Crystal	Case	Functional	Remark	Result
the fcc Cu(111) / FeB-type HfSi(010) junction	listed from the bottom up, matched at 12:2 surface cells, strained by up to 2.3%, each crystal's close-packed rows turned from the last one's by 1°	LAK + Landauer transport	the same calculation in r2SCAN missed its lab check on sharp joins of pure metals; an idealized interface	RA 4.36 fΩ m²; ⟨R⟩ for electrons impinging from the bottom Cu lead 86.4 %; mean electron reflection probability, upper HfSi side 45.1 %; specific Landauer conductance (per unit area) 0.1507 ×10¹⁵ S/m²
cubic In2O3 (Ia-3) doped with 1.9×10²¹ cm⁻³ Ti (6.25% of the In sites)	periodic array of neutral dopants, site beside 6 O, at the undoped r2SCAN lattice, site symmetry 2	r2SCAN	the same calculation in HSE06 missed its lab check; another form is close in energy, and other methods may prefer it	SOC-induced change in the optical effective mass (undoped host, rigid-band approximation, same electron concentration) 0.0 %
gaseous SiClBrI	name: bromochloroiodosilyl radical	ωB97M-V without VV10//ωB97X-D3(BJ)	-	electric dipole moment 0.55 D
bcc Mo bicrystal with Cl at its Σ3 (110) twist boundary	one solute per 0.84 nm² of boundary area	PBEsol	the same calculation in r2SCAN missed its lab check	E_seg at the most favorable segregation site, relative to a substitutional site in bulk Mo (negative if bound) -0.51 eV